Within r²SCAN, Bi3AlO6 [Cmc21] is found to have a calculated density of 8.32 g/cm3, a ΔE vs. competing phases of 85 meV/atom and a cohesive energy (E_coh) of 4.46 eV per atom.
Ca2SiSe4 [Pnma] was studied in r2SCAN+rVV10, where its calculated density equals 3.61 g/cm3, its ΔE vs. competing phases equals 8 meV/atom and its cohesive energy (E_coh) equals 4.40 eV per atom.
monoclinic RbTaO3 [C2/m] was studied in r²SCAN, where its calculated density equals 6.27 g/cm3, its ΔE vs. competing phases equals -14 meV/atom and its cohesive energy (E_coh) equals 6.30 eV per atom.
Within r2SCAN+rVV10, Bi16Al31NiP16 [C2] is found to have a calculated density of 4.87 g/cm3, a ΔE vs. competing phases of 118 meV/atom and a cohesive energy (E_coh) of 3.68 eV per atom.
Within r²SCAN, In2Rh [P4/mmm] is found to have a calculated density of 8.72 g/cm3, a ΔE vs. competing phases of 17 meV/atom, a cohesive energy (E_coh) of 3.84 eV per atom and an electronic density of states at the Fermi level N(EF) of 0.46 per eV per atom.
Within r2SCAN+rVV10, ZnCd2MgSe4 [I-42m] is found to have a calculated density of 4.99 g/cm3, a ΔE vs. competing phases of 16 meV/atom and a cohesive energy (E_coh) of 3.04 eV per atom.
Ba4TiN4 [P-1] was studied in r²SCAN, where its calculated density equals 5.53 g/cm3, its ΔE vs. competing phases equals 40 meV/atom and its cohesive energy (E_coh) equals 4.58 eV per atom.
Within r²SCAN, Mg16Si8C [Pm] (non-spin-polarized) is found to have a calculated density of 2.20 g/cm3, a cohesive energy (E_coh) of 2.94 eV per atom and an electronic density of states at the Fermi level N(EF) of 0.235 per eV per atom.
Within r²SCAN, SnTi3O [Pm-3m] is found to have a calculated density of 6.21 g/cm3, a ΔE vs. competing phases of 92 meV/atom, a cohesive energy (E_coh) of 5.30 eV per atom and an electronic density of states at the Fermi level N(EF) of 0.74 per eV per atom.
Within GGA-PBEsol, Nb2Hf2C3 [R-3m] is found to have a calculated density of 10.64 g/cm3, a ΔE vs. competing phases of 13 meV/atom and an electronic density of states at the Fermi level N(EF) of 0.26 per eV per atom.
FeRhSb6 [C2/m] was studied in r²SCAN, where its calculated density equals 7.46 g/cm3, its ΔE vs. competing phases equals 26 meV/atom, its cohesive energy (E_coh) equals 3.37 eV per atom and its electronic density of states at the Fermi level N(EF) equals 0.08 per eV per atom.
Within r2SCAN+rVV10, Ti4HfN4 [Cm] is found to have a calculated density of 7.22 g/cm3, a cohesive energy (E_coh) of 6.89 eV per atom and an electronic density of states at the Fermi level N(EF) of 0.466 per eV per atom.
FeCoGa4 [I4/mmm] was studied in r²SCAN, where its calculated density equals 7.22 g/cm3, its ΔE vs. competing phases equals -9 meV/atom, its cohesive energy (E_coh) equals 3.63 eV per atom and its electronic density of states at the Fermi level N(EF) equals 0.34 per eV per atom.
Within r2SCAN+rVV10, PdCdTeO6 [P-31c] is found to have a calculated density of 6.66 g/cm3, a ΔE vs. competing phases of -47 meV/atom and a cohesive energy (E_coh) of 3.87 eV per atom.
LiSbO2 [C2/c] was studied in r2SCAN+D4, where its calculated density equals 4.38 g/cm3 and its ΔE vs. competing phases equals 51 meV/atom.
Sc3C4 [P4/mnc] was studied in revTPSS, where its calculated density equals 3.62 g/cm3 and its electronic density of states at the Fermi level N(EF) equals 0.20 per eV per atom.
Experimentally, CdAg2GeS4 (Pmn21) has a density of 4.8334 g/cm³ (orthorhombic, Pmn2_1, X-ray density). wurtz-stannite CdAg2GeS4 was studied in r2SCAN+rVV10, where its calculated density equals 4.85 g/cm3, its ΔE vs. competing phases equals -9 meV/atom and its cohesive energy (E_coh) equals 3.42 eV per atom.
Within r²SCAN, CoLaGeN [P4/nmm] is found to have a calculated density of 7.45 g/cm3, a ΔE vs. competing phases of -46 meV/atom, a cohesive energy (E_coh) of 5.19 eV per atom and an electronic density of states at the Fermi level N(EF) of 0.42 per eV per atom.
InZr3N [Cmcm] was studied in r2SCAN+rVV10, where its calculated density equals 7.28 g/cm3, its ΔE vs. competing phases equals -52 meV/atom, its cohesive energy (E_coh) equals 6.17 eV per atom and its electronic density of states at the Fermi level N(EF) equals 0.49 per eV per atom.
Within r²SCAN, Bi2In3O8 [C2/m] is found to have a calculated density of 7.81 g/cm3, a ΔE vs. competing phases of 101 meV/atom, a cohesive energy (E_coh) of 4.13 eV per atom and an electronic density of states at the Fermi level N(EF) of 0.33 per eV per atom.
Within r²SCAN, Gd4Te7 [P2] is found to have a calculated density of 7.45 g/cm3, a ΔE vs. competing phases of 20 meV/atom and a cohesive energy (E_coh) of 4.40 eV per atom.
Zr2PtSi2 [C2/m] was studied in r²SCAN, where its calculated density equals 8.42 g/cm3, its ΔE vs. competing phases equals 40 meV/atom, its cohesive energy (E_coh) equals 6.37 eV per atom and its electronic density of states at the Fermi level N(EF) equals 0.46 per eV per atom.
BiW7Ta24 [Fmmm] was studied in r²SCAN, where its calculated density equals 17.13 g/cm3, its ΔE vs. competing phases equals 44 meV/atom, its cohesive energy (E_coh) equals 7.79 eV per atom and its electronic density of states at the Fermi level N(EF) equals 0.91 per eV per atom.
AgPmSb2 [P4/nmm] was studied in r2SCAN+rVV10, where its calculated density equals 8.23 g/cm3, its ΔE vs. competing phases equals -66 meV/atom and its electronic density of states at the Fermi level N(EF) equals 0.22 per eV per atom.
Within r²SCAN, LaBa3O4 [C2/m] is found to have a calculated density of 6.40 g/cm3, a ΔE vs. competing phases of 25 meV/atom, a cohesive energy (E_coh) of 5.54 eV per atom and an electronic density of states at the Fermi level N(EF) of 0.23 per eV per atom.
In experiments on CuGaS2 (I-42d), the density is 4.38 g/cm³ (chalcopyrite, 298 K). chalcopyrite copper gallium sulfide was studied in r²SCAN, where its calculated density equals 4.41 g/cm3, its ΔE vs. competing phases equals -69 meV/atom and its cohesive energy (E_coh) equals 3.86 eV per atom.
Ga3NiHf2 [Cm] was studied in r²SCAN, where its calculated density equals 10.75 g/cm3, its ΔE vs. competing phases equals 28 meV/atom, its cohesive energy (E_coh) equals 4.91 eV per atom and its electronic density of states at the Fermi level N(EF) equals 0.40 per eV per atom.
Within r2SCAN+rVV10, PtSiSb [Pbca] is found to have a calculated density of 9.88 g/cm3, a ΔE vs. competing phases of -24 meV/atom and a cohesive energy (E_coh) of 5.10 eV per atom.
CoHfP [Pnma] was studied in r²SCAN, where its calculated density equals 11.10 g/cm3, its ΔE vs. competing phases equals -91 meV/atom, its cohesive energy (E_coh) equals 5.92 eV per atom and its electronic density of states at the Fermi level N(EF) equals 0.10 per eV per atom.
V7Sc8FeO32 [P1] was studied in r²SCAN, where its calculated density equals 4.29 g/cm3, its ΔE vs. competing phases equals 45 meV/atom and its cohesive energy (E_coh) equals 6.34 eV per atom.
Within r²SCAN, AgBa3N [P63/mmc] is found to have a calculated density of 5.10 g/cm3, a ΔE vs. competing phases of 57 meV/atom, a cohesive energy (E_coh) of 3.16 eV per atom and an electronic density of states at the Fermi level N(EF) of 0.70 per eV per atom.
Within r²SCAN, TaHfN2 [P63/mmc] (non-spin-polarized) is found to have a calculated density of 14.56 g/cm3, a cohesive energy (E_coh) of 7.44 eV per atom and an electronic density of states at the Fermi level N(EF) of 0.446 per eV per atom.